MoCl5 on the bare (110) surface of rutile SnO2, coverage 0.78 per nm², reacted: split into MoCl3 (on O and Sn) and 2 × Cl (on Sn), 2 Mo-Cl bonds opened
functional: rev-vdW-DF2//r2SCAN+rVV10
remark: not checked against measurements; depends on the slab's thickness; other products may be lower
reactive adsorption energy from the gas (negative if exothermic): -2.89 eV

SiF4 adsorbed at the bare (001) face of monoclinic HfO2, coverage 0.95 per nm², reacted: split into SiF3 (on Hf and O) and F (on Hf), 1 Si-F bond opened
functional: r2SCAN+rVV10
remark: not checked against measurements; the surface is metastable, as it has a lower form; other products may be lower
reactive adsorption energy from the gas (negative if exothermic): -3.26 eV